- a-Al<sub>2</sub>O<sub>3</sub> on a-InGaZnO<sub>4</sub>, O atom (bonded to 1 H at 1.00 Å and 3 Ga at 1.95 to 2.12 Å; bonded to the added H; 4.1 Å into the amorphous InGaZnO4 from the interface) at N on O's site with added H (charge +6; 3.7 Å into the amorphous InGaZnO4 from the interface) in a stack: r2SCAN ΔSCF on HSE06 geometries (remark: atoms' shifts narrowly missed their lab check; one small model of the interface; includes a wider rearrangement of the stack; an unsure alignment; atoms move off their sites) O 1s CLS vs. the same atom with the defect absent 2.95 eV
- H<sub>2</sub>O<sub>2</sub> on the fluorinated (111) surface of bixbyite Y<sub>2</sub>O<sub>3</sub> carrying 3.1 bridging F atoms per nm², 0.52 intact molecules per nm²: rev-vdW-DF2//r2SCAN+rVV10 (remark: not checked against measurements; at best metastable, as a reacted form is lower in r2SCAN+rVV10) energy of adsorption, negative when adsorption is favorable -1.24 eV
- CdI2-type HfS<sub>2</sub>, Ti<sub>Hf</sub> defect: r2SCAN+rVV10 net atomic charge of Ti from Bader analysis, defect charge state 0 1.90 e, net atomic charge of Ti from Bader analysis, defect charge state -1 1.75 e
- a shorted capacitor of tetragonal (P42/nmc) ZrO2 (100) between O-ended IrO2(100) electrodes, 8 cation planes thick, clamped to the polar phase's lattice, pseudocubic indices, fourfold axis in the plane along the polar phase's long axis, rutile IrO2 strained to fit the film, single domain, at the wider of its two interfaces: r2SCAN+rVV10 (remark: not checked against measurements; the film reconstructed here) out-of-plane separation Δz between the film's outermost cations and the electrode's terminating plane 1.67 Å, vertical buckling in the electrode's terminating layer at the interface 0.31 Å, Bader charge per unit area of the electrode half nearer the interface -1.28 e/nm², average net Bader charge of the outermost O in the film -1.13 e, greatest out-of-plane protrusion of the film's O atoms past its interfacial cation layer 1.14 Å
- α-cristobalite SiO2(101) with 4.9 single silanols per nm², reaction In-O-H* + InMe3 → In-O-InMe2* + CH4 (next cycle's ligand exchange; following O-H* + InMe3 → O-InMe2* + CH4 and then O-InMe2* + H2O → O-InMe(OH)* + CH4 and then O-InMe(OH)* + H2O → O-In(OH)2* + CH4; the grafted In is bonded to one O and one OH of the surface), 1.63 nm² cell: RPBE//r2SCAN+rVV10 (remark: r2SCAN+rVV10 missed its lab check on barriers; the reference surface relaxed to a lower form; the starting fragment isn't quite the equation's) activation energy from the adsorbed state 0.85 eV, transition state energy E<sub>TS</sub> referenced to the non-interacting reactants 1.00 eV, overall activation energy (maximum energy increase from any state to any later state, including desorption) 1.00 eV
- hydroxylated (110) face of rutile SnO<sub>2</sub> with 4.7 terminal OH and 4.7 bridging OH per nm², reaction O-In(NMe2)2* + H2O → O-In(NMe2)(OH)* + HNMe2 (co-reactant's ligand exchange; following O-H* + In(NMe2)3 → O-In(NMe2)2* + HNMe2; the grafted In is bonded to one O and one OH of the surface), A = 1.29 nm² per surface cell: transition-state theory on rev-vdW-DF2//r2SCAN+rVV10 (remark: r2SCAN+rVV10 missed its lab check on barriers; sensitive to the slab's thickness; the products lie above the transition state; the starting fragment isn't quite the equation's) log10 of the rate constant in s⁻¹ from the adsorbed state at 100 °C 7.3, log10 of the rate constant in s⁻¹ from the adsorbed state at 200 °C 8.5, log10 of the rate constant in s⁻¹ from the adsorbed state at 300 °C 9.3, log10 of the rate constant in s⁻¹ from the adsorbed state at 400 °C 9.9
- bilayer of GaSe-type Ga2SSe (S-Ga-Ga-Se from the bottom) on SnS2 in AbC AbbA stacking, stacking sequence read from the bottom up, capital letters denote anions, lattice-matched by strain: HSE06 on r2SCAN+rVV10 geometries (remark: not checked against measurements) theoretical band gap 1.6 eV
- hexagonal BN, Mg<sub>B</sub> defect, net magnetization 1 μB (q = 0), 0 μB (q = -1): HISS (remark: it has rearranged away from the named sites; such barriers missed their lab check, and real ones can be far lower) Marcus hole-capture barrier, q = -1 0.65 eV
- a-Ga<sub>2</sub>O<sub>3</sub>, Ga atom (bonded to 4 O; 3.58 Å from the defect) at an O vacancy (charge +2; the missing O was bonded to 3 Ga; nearest metals Ga at 2.1 Å, Ga at 2.2 Å, Ga at 3.0 Å, Ga at 3.1 Å and Ga at 3.3 Å): LAK on r2SCAN geometries (remark: such values missed their lab check; a learned potential made the glass) ⁷¹Ga quadrupolar coupling constant C_Q 19.6 MHz
- 2H-MoS2 (P63/mmc) with Sb on 6.25% of the S sites (2.3×10²¹ cm⁻³), bulk layered crystal, periodic array of neutral dopants, at the undoped r2SCAN+rVV10 lattice, no spin-orbit coupling: HSE06 on r2SCAN+rVV10 geometries (remark: not checked against measurements; its carriers just fill a band of the ordered array, and might be free in a random alloy) energy shift of the top of the valence band on doping, with the cores of the host atoms lined up 0.245 eV, spectral weight retained by the valence band edge 92 %, Sb contribution to the valence band maximum 5.0 %, CBM energy of the doped crystal relative to the pristine CBM, after alignment at the host cores -0.002 eV, Bloch character retained by the conduction band edge 91 %, Sb contribution to the conduction band minimum 4.0 %
- amorphous InGaZnO<sub>4</sub> with a low mass density of 5.24 g cm⁻³, In atom (bonded to 5 O; 3.89 Å from the defect) at an O vacancy (charge 0; the missing O was bonded to 2 Ga and 1 Zn; nearest metals Ga at 1.3 Å, Ga at 1.5 Å, Zn at 3.1 Å, Ga at 3.9 Å and In at 3.9 Å): r²SCAN (remark: not checked against measurements; a learned potential made the glass; with the core hole its sign may differ) initial-state In 1s core-level binding energy shift relative to the In average in the defect-free film -0.41 eV, defect-induced initial-state shift in the In 1s binding energy of the same atom -0.06 eV
- p(2×2)-O on Ru(0001) at a quarter monolayer in hcp hollows, gain peak (mostly the antisymmetric C-H stretch of CH3 bonded to Pt) in the infrared difference spectrum (after less before, reacting groups only, field normal to the surface, 20 cm-1 line width) of the step Pt(MeCp)Me3 → Pt(MeCp)Me2* + Me*, in-plane cell area of 1.0 nm²: r2SCAN+rVV10 (remark: not checked against measurements; the product may have lower forms) IR intensity gained per cell (single-line equivalent at equal height) 9.4 km/mol
- Mo [Im-3m], interstitial O paired with Si substituting for Mo, 108-site cell, 1.73 Å separation, no common host neighbours, O with 5 Mo neighbours: r²SCAN (remark: not checked against measurements; the interaction reaches far, so further shells and periodic images may matter) pair binding energy (positive when binding is favorable) 0.871 eV
- an O vacancy with added S near the interface of amorphous HfO2 on amorphous In3GaZn2O8, 0.5 Å into the amorphous In3GaZn2O8 from interface 1: HISS (remark: one site in one model; a lower structure may be missing; includes a wider rearrangement of the stack; not checked against measurements) passivation ΔE (exothermic negative) for atom exchange with orthorhombic S<sub>8</sub>, Fermi level at mid-gap in amorphous In<sub>3</sub>GaZn<sub>2</sub>O<sub>8</sub> -2.28 eV, energy change on passivating with H<sub>2</sub>S and liberating H<sub>2</sub> (negative if exothermic), E<sub>F</sub> at mid-gap of amorphous In<sub>3</sub>GaZn<sub>2</sub>O<sub>8</sub> -1.78 eV
- HfO<sub>2</sub>/SiO<sub>2</sub>/Si(001), O atom (bonded to 3 Hf at 2.01 to 2.11 Å; 2.5 Å from the defect's centre; 4.5 Å into the amorphous HfO2 from the SiO2/HfO2 interface nearest the channel's upper face) at an O vacancy (charge 0; 3.5 Å into the amorphous HfO2 from the SiO2/HfO2 interface nearest the channel's upper face) in a stack: HSE06 ΔSCF (remark: atoms' shifts narrowly missed their lab check; one small model of the interface) O 1s CLS vs. the same atom with the defect absent 0.05 eV
- amorphous In-Zn-O with In:Zn = 2:1, In atom (bonded to 4 O and 1 H; to 5 O without the defect; 2.15 Å from the defect) at an O vacancy holding one H (charge +1; as H on metal; the missing O was bonded to 4 In and 1 Zn; nearest metals Zn at 2.1 Å, In at 2.3 Å, In at 2.3 Å, In at 2.5 Å and In at 2.7 Å): HSE06 on r2SCAN geometries (remark: such values missed their lab check, which had only other elements; a learned potential made the glass) ¹¹⁵In quadrupolar coupling constant C_Q -267 MHz
- antipolar orthorhombic Pbca Hf<sub>0.75</sub>Zr<sub>0.25</sub>O<sub>2</sub> with a barium cation fraction of 3.12% and a compensating oxygen-vacancy concentration of 1.56% of O sites, relaxed lattice parameters and positions (zero stress), one Hf<sub>23</sub>Zr<sub>8</sub>BaO<sub>63</sub> SQS, no configurational averaging: LDA (remark: not checked against measurements) smallest pseudocubic lattice constant 4.960 Å, intermediate axis length of the pseudocubic unit cell 5.039 Å, length of the longest pseudocubic cell edge 5.207 Å
- a Si vacancy near the interface of SiO2 on Si0.75Ge0.25(110) strained to Si, 8.7 Å into the Si0.75Ge0.25 from interface 1, at a site bonded to 3 Ge + 1 Si: HSE06 (remark: one site in one model; this method missed its lab check) vertical charge transition level above the Si<sub>0.75</sub>Ge<sub>0.25</sub> VBM (charge -1 → -2) 1.03 eV, structural relaxation energy after vertical charging, q = -1 to q = -2 0.17 eV, vertical charge transition level above the Si<sub>0.75</sub>Ge<sub>0.25</sub> VBM (charge -2 → -1) 0.63 eV, structural relaxation energy after vertical charging, q = -2 to q = -1 0.23 eV, offset ΔQ of the potential energy minima in the configuration coordinate diagram, -1/-2 6.8 amu^½ Å
- amorphous In-Ga-O with In:Ga = 1:2, In atom (neighbours O at 2.08, 2.12, 2.19, 2.21, 2.21 and 2.45 Å; nearest metal Ga at 3.28 Å; 5.79 Å from the defect) at an O vacancy holding one H (charge 0; as H on metal; the missing O was bonded to 1 In and 2 Ga; nearest metals Ga at 1.7 Å, Ga at 1.9 Å, Ga at 3.0 Å, Ga at 3.2 Å and In at 3.3 Å): LAK on r2SCAN geometries (remark: not checked against measurements; a learned potential made the glass; it may ionize in a larger cell; the isotropic part lacks core polarization; this form is never the stable one in HSE06) A<sub>iso</sub>(¹¹⁵In) 99.0 MHz, smallest-magnitude eigenvalue of the In-115 hyperfine matrix 97.0 MHz, A<sub>mid</sub>(¹¹⁵In) (hyperfine principal value of intermediate magnitude) 98.0 MHz, largest-magnitude eigenvalue of the In-115 hyperfine matrix 102 MHz
- amorphous Ga-Zn-O with Ga:Zn = 5:1, Ga atom (neighbours O at 1.80, 1.86 and 1.91 Å; H at 1.66 Å; nearest metal Ga at 2.95 Å; 1.6 Å from the defect) at an O vacancy holding one H (charge +1; as H on metal; the missing O was bonded to 3 Ga; nearest metals Ga at 1.6 Å, Ga at 1.9 Å, Ga at 3.0 Å, Ga at 3.2 Å and Ga at 3.6 Å): r2SCAN ΔSCF (remark: not checked against measurements; a learned potential made the glass; includes a lasting rearrangement of the glass; without the cell's charged background, about 0.2 eV higher per unit of positive charge) Ga 2p binding energy relative to the average for gallium in the defect-free film 0.52 eV
- amorphous Ga-Zn-O with Ga:Zn = 1:1, Zn atom (bonded to 4 O; 3.74 Å from the defect) at an O vacancy holding one H (charge +1; as H on metal; the missing O was bonded to 1 Ga and 2 Zn; nearest metals Ga at 1.7 Å, Zn at 2.0 Å, Zn at 2.2 Å, Zn at 2.9 Å and Zn at 3.8 Å): r²SCAN (remark: not checked against measurements; a learned potential made the glass; without the cell's charged background, about 0.2 eV higher per unit of positive charge; with the core hole its sign may differ) initial-state Zn 1s core-level binding energy shift relative to the Zn average in the defect-free film -0.10 eV, defect-induced initial-state shift in the Zn 1s binding energy of the same atom 0.08 eV
- CF<sub>3</sub>C(O)CCOH* on Rh(100): detailed balance with unit sticking on RPBE//rev-vdW-DF2 (remark: the same calculation in rev-vdW-DF2 missed its lab check on binding energies) log10 k<sub>des</sub>(200 °C) in s⁻¹ -9.7, log10 k<sub>des</sub>(300 °C) in s⁻¹ -4.5, log10 k<sub>des</sub>(400 °C) in s⁻¹ -0.9
- SiH<sub>3</sub>CH<sub>3</sub>* → SiH<sub>2</sub>CH<sub>3</sub>* + H* on NiSi(111) (Ni/Si-terminated) with 0.6 nm⁻² of preadsorbed 1,4-diisopropyl-1,4-diazabutadiene, 1.54 nm² cell, iPr-dad: 1,4-diisopropyl-1,4-diazabutadiene: rev-vdW-DF2 (remark: this method missed its lab check on clean surfaces' barriers; the saddle is mainly another motion than the bond's breaking; the clean surface's cell may differ in width; it binds differently on the clean surface) coverage-induced shift of the transition-state energy from its clean-surface value, both relative to the gas phase 0.03 eV
- H-covered Si(110) with one adatom bound to each topmost Si, etch step F(g) → F (on the site's neighbour Si), with the surface's Si-Si (the named bond) parted (the first reaction of F• near the Si-Si chain bond of (*Si)(*SiH)SiF2; once the site has reacted with 1 HF), simulation cell of 1.25 nm²: RPBE//r2SCAN+rVV10 (remark: not checked against measurements) product energy relative to the separated reactants -2.99 eV
- zinc-blende CdTe [F-43m], Cl on Te's site next to P on Te's site, charge 0, Cs symmetry, atom: the defect's P, with 4 Cd as neighbours: r²SCAN largest eigenvalue of the on-site force-constant matrix (all other atoms held fixed) 10.7 eV/Å², on-site force constant along the intermediate principal axis (all other atoms fixed) 9.65 eV/Å², self-force constant along the softest principal axis with the rest of the lattice frozen 7.97 eV/Å²
- bare (110) facet of InP, band of the rock of CH3 bonded to Si (mixed with the antisymmetric Si-C stretch of CH3 bonded to Si; the 4th highest in wavenumber of 4 such; 2 modes per cell) at the reacting site after the step SiMe3(NMe2) → SiMe3* + NMe2*, in-plane cell area of 1.5 nm²: GGA-PBEsol (remark: the product may have lower forms) intensity-weighted ⟨ν̃_harm⟩ 677 cm⁻¹
- amorphous 1:2:1 indium-gallium-zinc oxide, O atom (neighbours Ga at 1.83 Å (which has 4 O), Ga at 1.85 Å (5 O), Zn at 1.97 Å (4 O), Ga at 2.31 Å (4 O); 3.03 Å from the defect) at an O vacancy (charge 0; the missing O was bonded to 1 In and 2 Ga; nearest metals Ga at 1.5 Å, Ga at 1.6 Å, In at 2.3 Å, Zn at 2.9 Å and Zn at 2.9 Å): LAK with a full core hole on r2SCAN geometries (remark: such values missed their lab check; a learned potential made the glass) O K-edge absorption onset shift relative to the same atom without the defect -0.33 eV, change in oxygen K-edge X-ray absorption centroid energy from that of the same atom without the defect 0.09 eV
- the aqueous cleavage of the Si-O bond of SiF-O at a corner of the cube Si8O12, whose other corners bear H (a cluster model of SiO2) by water (helped by H3PO4), 3 further explicit waters, etchant at 1 mol/L, associative path: ωB97M-V/SMD//B3LYP-D4 (remark: this method missed its lab check) gas-phase electronic energy term in the Gibbs free energy barrier ΔG‡ at 25 °C -4.6 kJ/mol, ΔΔG‡_solv (continuum model, 25 °C) 20.1 kJ/mol, ΔZPE term of the free-energy barrier ΔG‡ at 25 °C -1.7 kJ/mol, thermal enthalpy term in the activation free energy at 25 °C -3.7 kJ/mol, activation entropy term −TΔS‡ at 25 °C 66.5 kJ/mol
- Cu [Fm-3m], (111) cleavage through a layer of substitutional Ru on Cu sites, Γ_Ru = 9.04 nm⁻² (1 per 2 primitive 2D cells), cell charge q = 0, cleaved between atomic planes spaced by 2.06 Å: PBEsol on rescaled r2SCAN geometries (remark: the same calculation in r2SCAN missed its lab check) change in relaxed work of separation per Ru atom (bulk-to-surface segregation energy, negative if embrittling) 0.26 eV, relative change in relaxed work of separation with respect to the pure crystal 11.6 %
- TiN(111) with a full monolayer of NH in the next-layer N positions, reaction N-TiCl3* + H → N-TiCl2* + HCl (ligand's removal by a hydrogen atom; following N-H* + TiCl4 → N-TiCl3* + HCl; the grafted Ti is bonded to one N and two NH of the surface), A = 0.93 nm² per surface cell: RPBE//r2SCAN+rVV10 (remark: not checked against measurements) reactant adsorption energy (negative if bound) 0.09 eV, energy of the separated products relative to the separated reactants -2.06 eV, E<sub>rxn</sub> with the gaseous product still adsorbed, relative to the separated reactants -2.17 eV, E<sub>des</sub> of the gaseous product 0.11 eV
- amorphous In-Zn-O with In:Zn = 1:3, O atom (bonded to 1 In and 3 Zn; 3.27 Å from the defect) at interstitial H (charge +1; as a hydroxyl; nearest metals Zn at 2.2 Å, Zn at 2.3 Å, Zn at 2.5 Å, Zn at 2.7 Å and Zn at 2.7 Å): r²SCAN (remark: such values missed their lab check; a learned potential made the glass) ¹⁷O QCC (C_Q) -2.13 MHz, quadrupole asymmetry parameter η 0.53
- amorphous Ga-Zn-O with Ga:Zn = 1:5, Zn atom (bonded to 4 O; to 3 O without the defect; 3.46 Å from the defect) at an O vacancy holding one H (charge +1; as H on metal; the missing O was bonded to 2 Ga and 1 Zn; nearest metals Ga at 1.9 Å, Ga at 2.0 Å, Zn at 2.6 Å, Zn at 3.0 Å and Zn at 3.4 Å): r²SCAN (remark: such values missed their lab check; a learned potential made the glass; the sign means little, as η is near 1) ⁶⁷Zn quadrupolar coupling constant C_Q 36.3 MHz, quadrupole asymmetry parameter η 1